DFT results

formula  case  method  remark  EA [eV]
W2MoS6  2D form, uniaxially strained by +2.4% along a shortest lattice vector  GGA-PBEsol  -  4.1
germanium carbide  2D form, +1.6% uniaxial strain along the shortest lattice vector, other dimensions fixed  HSEsol  -  2.6
In2Sb2STe5  2D form, lattice fixed to that of Bi2Sb2STe5  r2SCAN+D3(BJ)  doubtful  5.0
MoSeTe  2D form, in-plane ε_xx = ε_yy = +1.5%  AM05  doubtful  4.8
Al2NCl  2D form, in-plane ε_xx = ε_yy = +3%  GGA-PBE  -  2.8
TiSn2S6  sheet  RPBE  -  5.6
molybdenum(IV) telluride  2D form, uniaxially strained by +4.8% along a shortest lattice vector  PBE0@PBE  -  3.2
stannous telluride  2D form  SCAN  -  3.3
CaH4HgO4  2D form  rVV10  -  2.8
ordered W0.5Mo0.5O3  2D form, uniaxially strained by -2.4% along a shortest lattice vector  HSE06@PBE  doubtful  6.3
InSbSeTe2  2D form  RPBE+D3  doubtful  4.2
Bi2Te2Se  sheet  GGA-PBEsol  -  4.6
As2Sb2STe5  2D form  GGA-PBE  doubtful  4.9
ordered Hf0.6Zr0.4S2  2D form, uniaxially strained by +1.5% along a shortest lattice vector  RPBE  -  5.1
ordered Sn0.5Ge0.5Se  2D form, in-plane ε_xx = ε_yy = +4%  GGA-PBEsol  doubtful  3.9
GeTaVS6  2D form  r²SCAN  -  5.4